Computed values

gallium adatom on a free-standing trigonal-prismatic (2H) WS2 monolayer
functional: r2SCAN+rVV10
most stable charge with Fermi level in mid gap: 1 e

Si on W's site beside a vacancy of Se in free-standing monolayer 2H-WSe2
functional: HSE
most stable charge with Fermi level in mid gap: 0.00 e
highest stable charge: 1 e
lowest stable charge: -1 e

Cl_ads on free-standing monolayer puckered GeSe
functional: dielectric-dependent range-separated hybrid r2SCAN
most stable charge with Fermi level in mid gap: -1 e
highest stable charge: 1 e
lowest stable charge: -1 e

OH2 substituting for S in freestanding monolayer 2H-MoS2
functional: dielectric-dependent range-separated hybrid r2SCAN
remark: a charge is only barely stable
most stable charge with Fermi level in mid gap: 0.00 e
highest stable charge: 2 e
lowest stable charge: -1 e